Simulation summary

According to r2SCAN, H interstitial near the amorphous La2O3/amorphous SiO2 interface (on the a-SiO2 side, 3.5 Å from interface 2, bonds: 1 O at charge +1, 1 Si at charge -1) (remark: one site in one model; not converged with the cell's size; its depth differs with its charge; the same calculation in HSE06 missed its lab check) has an E(+1/-1) − EV, with EV of amorphous La2O3 of 2.40 eV. According to HISS, oxygen vacancy near the a-La2O3/a-HfO2 interface (z = 5.4 Å into a-HfO2 (z = 0 at interface 1), bonding neighbors: 3 Hf) (remark: one site in one model; the glass itself may hold the carrier; the same calculation in HSE06 missed its lab check) has an E(0/-2) − EV, with EV of amorphous La2O3 of 4.64 eV.